Sr2MoO4 (I4/mmm); DFT-HSE06; theoretical band gap Eg: 1.3 eV